1. the gas-phase addition Nb((CH3)3CN)(N(CH3)2)3 + Si2H6 → Nb(SiH3NC(CH3)3)(N(CH3)2)3(SiH3): ωB97X-D3(BJ) Hirshfeld charge of the niobium atom in the product 0.71 e, Hirshfeld charge q(Si) at the product's reaction site 0.29 e